| Compound | Symmetry | Case | Theory | Remark | Result |
|---|---|---|---|---|---|
| elementary step HCO* → CO* + H* on the Ni-terminated (100) surface of δ-Ni₂Si (axes b < a < c) | - | - | harmonic transition-state theory on rev-vdW-DF2 | this method missed its lab check on barriers | log10 of the rate constant of the forward reaction in s⁻¹ at 200 °C 5.6; log10 of the rate constant of the forward reaction in s⁻¹ at 300 °C 7.1; log10 of the rate constant of the forward reaction in s⁻¹ at 400 °C 8.1; base-10 logarithm of the per-site reverse rate constant in s⁻¹ at 300 °C and unit coverages -1.7 |
| aqueous conversion of [Mn(C3H4N2)(OH)(H2O)4]⁺ (octahedral, sextet, ligand bound by 1 ring N, protonated at ring N) to [Mn(C3H4N2)(OH)(H2O)3]⁺ (trigonal bipyramidal, sextet, ligand bound by 1 ring N, protonated at ring N) | - | balanced by liquid water; ligand, in any protonation state: pyrazole | r2SCAN-D4/SMD//B3LYP-D4 with no outer waters | not checked against measurements | ΔG⦵ at 25 °C 5.0 kJ/mol |
| atomic Br adsorbed on Mo/Si-terminated tetragonal MoSi2(110) | - | - | RPBE//rev-vdW-DF2 | the same calculation in rev-vdW-DF2 missed its lab check on binding energies | harmonic ΔG_ads at 200 °C, 10 Pa -1.83 eV; harmonic ΔG_ads at 300 °C, 10 Pa -1.63 eV; harmonic ΔG_ads at 400 °C, 10 Pa -1.43 eV |
| indium gallium oxide (amorphous, 3 In per 1 Ga) | - | In atom (neighbours O at 2.01, 2.05, 2.10 and 2.18 Å; nearest metal In at 3.25 Å; 2.27 Å from the defect) at an O vacancy (charge +1; the missing O was bonded to 4 In; nearest metals In at 2.2 Å, In at 2.3 Å, In at 2.3 Å, In at 2.4 Å and In at 3.6 Å) | LAK on r2SCAN geometries | not checked against measurements; a learned potential made the glass; it may ionize in a larger cell; the isotropic part lacks core polarization; this form is never the stable one in HSE06 | isotropic hyperfine constant A_iso of ¹¹⁵In 371 MHz; principal value of A(¹¹⁵In) with the smallest magnitude 347 MHz; middle eigenvalue of the In-115 hyperfine matrix (ordered by magnitude) 351 MHz; largest-magnitude principal value of the ¹¹⁵In hyperfine tensor 415 MHz |
| amorphous Al2O3 with 7.2 OH per nm² | - | C atom (bonded to H, C and N; 2.2 Å above the adsorbate-free surface's top heavy atom) of intact adsorbed imidazole, coverage 0.90 per nm² | r2SCAN ΔSCF on r2SCAN+rVV10 geometries | not checked against measurements; one small patch, and a learned potential made the glass; the surface is metastable, as it has a lower form | core-level C 1s binding-energy shift (relative to C bonded to H, C and N in gaseous imidazole, 1.37 and 1.37 Å from its heavy neighbours) 0.63 eV; initial-state part of the C 1s shift (relative to C bonded to H, C and N in gaseous imidazole, 1.37 and 1.37 Å from its heavy neighbours) 1.48 eV; final-state (screening) part of the C 1s shift (relative to C bonded to H, C and N in gaseous imidazole, 1.37 and 1.37 Å from its heavy neighbours) -0.85 eV |
| amorphous SiO₂ with one OH group to six Si, containing one interstitial La atom | - | εF = Eg/2, referenced to the VBM | PBEsol on r2SCAN geometries | not checked against measurements; the glass is a bond-switching model | energetically favoured charge state 1 e |
| AlN | P6₃mc | (0001) I1 intrinsic stacking fault, εzz = +3% (z ∥ plane normal), enthalpy at the corresponding fixed σzz | HSE06 on r2SCAN geometries | - | electron potential-energy step across the fault, towards the cation face -0.208 eV |
| free pair of neutral nitrogen and krypton atoms | - | state: lowest found, energy reference: free atoms | scalar-relativistic Hartree-Fock | not checked against measurements | pair potential V(r) at r = 2.6 Å 0.478 eV; pair potential V(r) at r = 2.8 Å 0.251 eV; pair potential V(r) at r = 3 Å 0.130 eV; pair potential V(r) at r = 3.25 Å 0.056 eV |
| Cu(Me-amd) adsorbed on Al-terminated θ-CuAl2(001) | - | Me-amd: N,N'-dimethylacetamidinate | detailed balance with unit sticking on rev-vdW-DF2 | this method missed its lab check on binding energies; some starts fell apart, so it may be short-lived | lg(k_des/s⁻¹) at T = 200 °C -26.4; lg(k_des/s⁻¹) at T = 300 °C -18.4; lg(k_des/s⁻¹) at T = 400 °C -12.8 |
| unsupported (110) nanosheet comprising 2 cationic layers of t-ZrO₂ (P42/nmc) | - | indices referred to a 3.6 × 3.6 × 5.2 Å cell, in-plane lattice parameters optimized, as-cut areas used, clean surfaces, symmetry-constrained | r2SCAN+rVV10 | this method missed its lab check; the film left that phase as it relaxed, and what it became depends on the search | interlayer relaxation between cation layers 1 and 2 relative to the bulk (numbered from the surface, averaged over both faces) 7.0 % |
| dissociative electron attachment to gas-phase CuCl(PF₃) yielding Cu(PF₃)⁻ + Cl | - | - | PBE0-D3(BJ)//ωB97X-D3(BJ) | not checked against measurements | minimum energy thermochemically required for the reaction at 0 K 3.54 eV |
| hydroxylated (001) surface of anatase TiO₂ with 4.7 terminal OH groups per nm² | - | O atom (in Cl2HOTi; bonded to H and Ti, and to Ti of the surface) of the adsorbed product of the step O-TiCl3* + H2O → O-TiCl2(OH)* + HCl (earlier: TiCl4 binds at O-H and loses Cl as HCl), 0.78 nm⁻² coverage | r2SCAN+rVV10 | the real surface's full reconstruction is left out; the product may have lower forms | length of the O–H bond 0.96 Å; length of the O–Ti bond 1.95 Å; interatomic distance of the O-Ti bond (adsorbate to substrate) 2.00 Å; z − z(top heavy atom of the adsorbate-free surface) 0.5 Å |
| Mn at the Σ27 (115)[1-10] symmetric tilt grain boundary in fcc Cu | - | substitutional solute on the Cu site, 3.01 atoms nm⁻² | r2SCAN + Landauer transport | this method missed its lab check on pure metals' clean boundaries; may depend on the cell's size; what a magnetic solute adds depends strongly on the functional; may not be converged; the boundary changed form in its last relaxation | specific resistance of the spin-up channel 0.258 fΩ m²; RA_↓ 0.558 fΩ m² |
| Al₃Ti | I4/mmm | isolated 0.64 nm thick (001) slab, D022 structure, 3 atomic layers, both faces Al-terminated, 300 K, current along [010], by projection on atomic spheres | r2SCAN meta-GGA | - | ballistic conductance projected onto layer 1 from the top (Al), normalised to the total 22.4 %; layer-resolved ballistic conductance fraction (layer 2 from the top, mixed Al–Ti plane) 55.2 % |
| RhAl | Pm3̄m | bound C–vacancy pair, with the vacancy on the Al site,, C with 1 Al and 4 Rh neighbors, incl. Al vacancy formation, μ_C from CH₄ with H₂ as product, μ_Al from pure Al | PBEsol on rescaled r2SCAN geometries | not checked against measurements | solution energy without ZPE correction 7.07 eV; solution energy including r2SCAN zero-point energy 6.51 eV |
| diffusion of the Cu vacancy along the metastable form of the coincidence interface of Al-terminated θ-CuAl2(001) with Ta-terminated WC-type TaN(0001) | - | near-coincidence 3:15 cell, rotated through 15°, TaN layer under 0.1% and -3.7% in-plane strain | RPBE | the same calculation in r2SCAN missed its lab check; an idealized interface; the clean interface may be only metastable | energy change on moving the defect from bulk CuAl₂ to the boundary (negative if energetically favourable) -0.86 eV |
| Hf in place of one Pt atom 1.0 Å below the Si-terminated PtSi(011) surface | - | axes b < a < c | r2SCAN+rVV10 on rescaled rev-vdW-DF2 geometries | the same calculation in rev-vdW-DF2 missed its lab check on pure metals | substitution energy of Hf for Pt relative to bulk Hf and bulk Pt 0.75 eV; energy of the impurity at this site relative to the same kind of site 4.0 Å deep (negative means more stable here) -0.04 eV |
| gaseous HfFCl | - | name: chlorofluorohafnium | ωB97M-V//ωB97X-D3(BJ) | - | spin multiplicity of the lowest electronic state 1 |
| ZnInGaO₄ | R3m | antimony-on-zinc substitution, ordered approximant, net defect charge +1 e | HSE06 hybrid DFT | its small supercell probably lowers the symmetry | Sb–O distance (4th nearest O atom) 2.15 Å; spring constant along the line from antimony to the 4th closest oxygen atom 5.1 eV/Å²; Sb–O distance (5th nearest O atom) 2.38 Å; spring constant along the line from antimony to the 5th closest oxygen atom -1.2 eV/Å² |
| SiH(CH3)2 adsorbed on Co(0001) | - | - | rev-vdW-DF2 | - | shortest Si-Co distance (adsorbate Si, surface Co) 2.30 Å; shortest H-Co distance (adsorbate H, surface Co) 1.58 Å; longest carbon-silicon bond length in the adsorbate 1.90 Å; silicon–hydrogen bond length in the adsorbate 1.75 Å |
| free pair of neutral beryllium and cadmium atoms | - | state: lowest found, energy reference: free atoms | scalar-relativistic Hartree-Fock | not checked against measurements | pair potential V(r) at r = 0.125 Å 8807.4 eV; pair potential V(r) at r = 0.15 Å 6401.5 eV; pair potential V(r) at r = 0.2 Å 3799.7 eV; pair potential V(r) at r = 0.25 Å 2436.9 eV; pair potential V(r) at r = 0.3 Å 1611.8 eV; pair potential V(r) at r = 0.35 Å 1100.4 eV |
| short-circuited capacitor of tetragonal P4mm PbTiO₃(001) with Ir-terminated IrAl(001) electrodes | - | 17 cation layers, PbO-terminated, CsCl-type IrAl strained to match the film, abrupt interfaces, single domain | LDA on r2SCAN+rVV10 geometries | the same calculation in r2SCAN+rVV10 missed its lab check; the electrode is strained by up to 8.3%; sensitive to the k-mesh; includes any change in the interface's bonding | ferroelectric modulation of the electron barrier height (polarisation away from minus towards the electrode) 0.06 eV |
| Te-substituted Hf₀.₅Zr₀.₅O₂ with the tetragonal P42/nmc structure and an Te cation fraction of 6.25% | - | stress-free, Hf₁₅Zr₁₅Te₂O₆₄ SQS supercell, one configuration | DFT (PBEsol) | the same calculation in r2SCAN+rVV10 missed its lab check | relative energy (polar Pca2_1 phase = 0) 63.1 meV per formula unit |
| Si | - | zinc-vacancy complex (Vac_Si–Zn_Si), charge -2, spin 1, about C3v symmetry, nucleus: Si with 3 Si at 2.37 Å, with the most spin, mean of 3 alike | HSE06 hybrid DFT | the isotropic part lacks core polarization | Fermi-contact hyperfine coupling a for silicon-29 -238 MHz; anisotropic ²⁹Si hyperfine constant b (A∥ = a + 2b) -17.8 MHz |
| gas-phase reaction Zr(iPr)4 → Zr(iPr)3 + iPr | - | - | a collision-limit estimate on CCSD(T)//PBE0-D3(BJ) | not checked against measurements | log10 k∞ (s⁻¹), upper bound, 200 °C -11.1; log10 k∞ (s⁻¹), upper bound, 300 °C -5.8; log10 k∞ (s⁻¹), upper bound, 400 °C -2.0 |
| gas-phase reaction Ru(C2H5)Cp(CO) + Si(OH)(CH3)(OSiH3)2 → RuH(OSi(CH3)(OSiH3)2)(C2H5)Cp(CO) | - | second reactant: a molecular model of a silanol beside a methyl; surface modeled: a low-k organosilicate | transition-state theory with Eckart tunneling on ωB97M-V//ωB97X-D3(BJ) | not checked against measurements | log₁₀ of the rate coefficient in cm³ molecule⁻¹ s⁻¹ at 100 °C in the high-pressure limit -27.9; log₁₀ of the rate coefficient in cm³ molecule⁻¹ s⁻¹ at 200 °C in the high-pressure limit -25.7; log₁₀ of the rate coefficient in cm³ molecule⁻¹ s⁻¹ at 300 °C in the high-pressure limit -24.2; log₁₀ of the rate coefficient in cm³ molecule⁻¹ s⁻¹ at 400 °C in the high-pressure limit -23.1 |
| rupture of the Si–N linkage of Si(NH₂)₂F-NHSiH₃, a molecular model of silicon nitride, by HF together with HCl in aqueous medium | - | 1 M pre-complexed etchant, +3 explicit H2O, associative route | ωB97M-V/SMD//B3LYP-D4 | this method missed its lab check; probably overstates the barrier, as another protonated group would leave first; ωB97M-V's Si-N barriers are far below those from measured etch rates | largest free energy barrier at 25 °C measured from the reactants or any preceding minimum 31.7 kJ/mol; decadic logarithm of the Eyring–Polanyi rate per bond in s⁻¹ at 25 °C with the pre-formed etchant complex at 1 mol dm⁻³ 7.2 |
| ionizing collision of an electron with a free Ga(SiCl₃)Cl₂ molecule producing Ga(SiCl₃)Cl + Cl⁺ + 2e | - | - | B2GP-PLYP-D3(BJ)//ωB97X-D3(BJ) | not checked against measurements | minimum energy thermochemically required for the reaction at 0 K 17.06 eV |
| monoclinic (P21/c) Hf0.5Zr0.5O2 with Ba on 3.12% of the cation sites and compensating vacancies on 1.56% of the O sites | - | stress-free, one quasi-random Zr16Hf15BaO63 cell | r2SCAN+rVV10 | - | mean BEC of Ba 2.88 e; mean BEC of Hf 5.18 e; mean BEC of Zr 5.24 e; mean BEC of O -2.61 e |
| Zn interstitial in hydrogenated amorphous silicon carbonitride (a-SiCN:H, 21 at.% H) | - | total charge +1, EF halfway between the band edges, sample mean over cells with the metal at each cell's lowest-energy site | DD-PBE0 on r2SCAN geometries | not checked against measurements; the glass is a bond-switching model; the guest binds to a flaw of the glass in some cells; charge or spin leaves the guest in some cells | solution energy relative to an isolated Zn atom -0.28 eV |
| TiN(001)/amorphous HfO₂/TiN(001) with an excess of 5.2 O atoms nm⁻² | - | N atom (bonded to 6 Ti at 2.08 to 2.33 Å; 3.0 Å from the defect's centre; 2.1 Å into the electrode from the electrode's outer plane) at O on N's site (4.3 Å into the electrode from the electrode's outer plane) in a stack | r2SCAN ΔSCF | atoms' shifts narrowly missed their lab check; one small model of the interface; the stack has a lower, rebuilt form | N 1s core-level shift (CLS) referenced to the same atom in the defect-free cell 0.10 eV |
| Ru self-diffusion along the Σ13 (31-40)[0001] symmetric tilt grain boundary in hcp Ru | - | - | r2SCAN meta-GGA | this method missed its lab check; may depend on the cell's width | activation energy difference relative to bulk diffusion, along the easiest direction -2.76 eV |